Zr5C4O (space group C2/m), N substituting for C (site 1 of 2), 1 in 12 by HSE => N(E) within ~0.4 eV of E_F 0.241 states/eV per atom
HfRu2FeC (space group P4/mmm) by r²SCAN => a 4.054 Å, lattice constant c 3.834 Å
VRu2Zn (space group Fm-3m), neutral Zn on the vanadium site, 32-atom supercell by HSE => N(E) within ~0.4 eV of E_F 0.616 states/eV per atom
TiSi2 (space group P3212), Bi at the Si position, site fraction 1/18 by HSE => N(E) within ~0.4 eV of E_F 0.300 states/eV per atom
NbGe2 (space group P3212), Mo at the Nb position, site fraction 1/9 by r²SCAN+SOC (remark: doubtful: it includes the strain energy of another functional's geometry) => ΔE_sub 0.87 eV
BaY2Ag3 (space group P4/mmm) by OFR2 (remark: doubtful: it includes the strain energy of another functional's geometry) => ΔH_f -0.26 eV per atom
NbCo4Al (space group F-43m), Cd at the Al position, site fraction 1/4 by PET-OMat-S (machine-learned potential) => ΔE_sub 1.44 eV
ZrNbMn2 (space group Fm-3m) by r²SCAN => a 6.229 Å, density 8.079 g/cm3, average nearest-neighbour interatomic distance 2.697 Å, minimum interatomic distance 2.697 Å
Ti3Ir2Ga3 (space group P-62m), neutral Ti on the Ir site, 24-atom supercell, referenced to the pure elements by HSE (remark: doubtful: it includes the strain energy of another functional's geometry) => E_form 3.55 eV
LaScPd2 (space group P4/mmm), (110) facet, 7.2 Å thick film by r²SCAN+SOC => WF 3.00 eV
ZrCu3 (space group P63/mmc), (0001) facet, 8.4 Å thick film by optB88-vdW (remark: doubtful: it includes the strain energy of another functional's geometry) => γ_surf 2.03 J/m²
Sn3Si7 (space group Imm2) by rev-vdW-DF2 => N(E) within ~0.4 eV of E_F 0.095 states/eV per atom